Simulation summary

| compound | system | theory | remark | closest Mg···C contact distance among C atoms adjacent to Mg or to its site before relaxation [Å] | radial force constant for the shortest Mg–C contact (counting C atoms neighbouring Mg or its unrelaxed site) [eV/Å²] | interatomic distance from Mg to each of its 2nd to 3rd nearest C among the neighbours of Mg and of its original site [Å] | Mg–C bond-stretching force constant k (2nd–3rd closest C among the neighbours of Mg and of its original site) [eV/Å²] | length of each of the 3 shortest Mg–Si contacts, counting neighbors of Mg and of its unrelaxed position [Å] | Mg–Si bond-stretching force constant k (3 closest Si among the neighbours of Mg and of its original site) [eV/Å²] |
|---|---|---|---|---|---|---|---|---|---|
| zinc-blende SiC | Mg on the C site (MgC), charge state +1, 1 unpaired electron, off-center Mg, resembling a vacancy-interstitial pair | HSE06 | rough, as its electronic state depends on the k-points | 2.09 | 6.0 | 2.13 | 4.6 | 2.27 | 11.5 |